bare W(110), reaction MoCp2H2 → C10H11Mo* + H* (by C-H scission; MoCp2H2 = bis(cyclopentadienyl)dihydridomolybdenum) at a full inhibitor layer of butanethiol (bound by BuSH → C4H9S* + ½ H2; 6.1 per nm²), 1.48 nm² cell, gas at 10 Pa / transition-state theory on optB88-vdW//r2SCAN+rVV10 (remark: not checked against measurements; from a constrained structure, not a true saddle; the final products' energy is unknown; with estimated vibrations) / log₁₀ of the net reaction rate per surface site (s⁻¹) at 150 °C, side reactions ignored -68.4 / log₁₀ of the net reaction rate per surface site (s⁻¹) at 250 °C, side reactions ignored -55.5 / log₁₀ of the net reaction rate per surface site (s⁻¹) at 350 °C, side reactions ignored -46.7
bare TiN(100), reaction Mo(CO)6 → Mo(CO)5* + CO* at a full inhibitor layer of thiophene (bound by thiophene → C4H3S* + ½ H2; 3.9 per nm²), 1.78 nm² cell, gas at 10 Pa / transition-state theory on optB88-vdW//r2SCAN+rVV10 (remark: not checked against measurements; from a constrained structure, not a true saddle; its electronic state is in doubt; the inhibitors move aside, over an unknown barrier; with estimated vibrations) / log10 k_fwd (k_fwd in s⁻¹, adsorbed reactant) at 250 °C -14.9
amorphous Si3N4 with 4.3 NH2 and 4.3 NH per nm², carrying the product of N-H* + Ru(acac)2(CO)2 → N-Ru(acac)(CO)2* + Hacac, H2 adsorbed, supercell area of 2.33 nm² / r2SCAN+rVV10 (remark: not checked against measurements; one patch of a glass that a learned potential made; the precursor's own reaction is doubtful; the slab has a lower form) / E_ads of the molecule (negative = bound) -0.47 eV
amorphous HfO2 with 6.7 OH per nm², reaction Hf(NEtMe)4 → HfC12H32N4(H)* (in which the surface's O-H bond parts, with what it took from the surface in brackets; Hf(NEtMe)4 = tetrakis(ethylmethylamido)hafnium) at a full inhibitor layer of acetylacetone (enol) (bound by Hacac + OH* → C5H7O2* + H2O; 3.3 per nm²), less one molecule per cell,, 1.19 nm² cell, gas at 10 Pa / transition-state theory on r2SCAN+rVV10 (remark: not checked against measurements; a product has no bond to the surface, and might desorb; crowded by its periodic images; one patch of a glass that a learned potential made; the product can fall back, so it assumes a further step that takes 1 s; with estimated vibrations) / log₁₀ of the net reaction rate per surface site (s⁻¹) at 150 °C, side reactions ignored -20.9 / log₁₀ of the net reaction rate per surface site (s⁻¹) at 250 °C, side reactions ignored -20.4 / log₁₀ of the net reaction rate per surface site (s⁻¹) at 350 °C, side reactions ignored -20.1
clean Cu(100) surface, HfCl4 adsorbed on a full inhibitor layer of butanethiol (bound by BuSH → C4H9S* + ½ H2; 5.9 per nm²), less one molecule per cell,, supercell area of 1.01 nm² / rev-vdW-DF2//r2SCAN+rVV10 (remark: not checked against measurements; the adsorbed precursor has a lower state, perhaps behind a barrier; the reference layer relaxed to a lower form) / E_ads of the molecule (negative = bound) -0.39 eV
non-crystalline SiO2 with 4.1 surface OH groups per square nanometer, reaction O-[C10H23Si]* + HfCp(NMe2)3 → O-Hf(C5H5)(NMe2)2* + [C10H23Si]NMe2 (HfCp(NMe2)3 = (cyclopentadienyl)tris(dimethylamido)hafnium) at a full inhibitor layer of (dimethylamino)dimethyl(octyl)silane (bound by SiMe2(nOct)(NMe2) + H* → SiC10H23* + C2H7N; 2.8 per nm²), 10 Pa gas pressure, 1.45 nm² cell / transition-state theory on rev-vdW-DF2//r2SCAN+rVV10 (remark: not checked against measurements; a higher saddle may lie on the way; an unconfirmed saddle; one patch of a glass that a learned potential made; the slab has a lower form; with estimated vibrations) / Arrhenius activation energy referenced to the adsorbed state at 250 °C 3.96 eV / log10 k_fwd (k_fwd in s⁻¹, adsorbed reactant) at 250 °C -27.9 / log10 of the reactive sticking probability at 250 °C -38.5
clean Ru(0001) surface, tricarbonyl(trimethylenemethane)ruthenium adsorbed on a full inhibitor layer of diethyl sulfide (bound by Et2S → C2H5S* + C2H5*; 2.5 per nm²), supercell area of 1.57 nm² / transition-state theory on r2SCAN+rVV10 (remark: not checked against measurements; with estimated vibrations) / Arrhenius desorption activation energy of the intact molecule at 250 °C 0.57 eV / log10 of the attempt frequency for molecular desorption in s⁻¹ at 250 °C 17.6 / log10(k_des/s⁻¹) for molecular desorption at 150 °C 10.8 / log10(k_des/s⁻¹) for molecular desorption at 250 °C 12.1 / log10(k_des/s⁻¹) for molecular desorption at 350 °C 13.0